Computed values

| Formula | Space group | Functional | Result |
|---|---|---|---|
| Ca6CuAg5 | Cmmm | r2SCAN | resistivity times mean free path along worst axis 10.1 ×10⁻¹⁶ Ω m² |
| Y4C2TeSe | P-6m2 | r2SCAN | states at Fermi level with spin-orbit coupling 0.11 per eV per atom |
| Chevrel-phase PuMo6Se8 | R-3 | r2SCAN | nearest neighbours (Mo–Se) 2.52 Å; nearest neighbours (Pu–Se) 2.88 Å |
| Sc2Mg2Ag2AuZn | P-4m2 | r2SCAN | permittivity at 633 nm (ε1) -5.5; permittivity at 633 nm (ε2) 8.3 |
| La7Rh2Ge2 | Imm2 | r2SCAN | volume 28.9 Å³/atom |
| SrMgCu2Si2 | P-3m1 | r2SCAN | plasma frequency 4.74 eV; rms Fermi velocity 6.36 ×10⁵ m/s; resistivity times mean free path 14.6 ×10⁻¹⁶ Ω m²; lowest plasma frequency 4.01 eV; highest plasma frequency 5.07 eV; resistivity times mean free path along best axis 13.1 ×10⁻¹⁶ Ω m² |
| La2EuS4 | I-42d | r2SCAN | net magnetic moment 1.00 μB/atom |
| Y6FeAs2 | Pmc21 | r2SCAN | magnetisation 0.12 T; spin polarisation at Fermi level 31 % |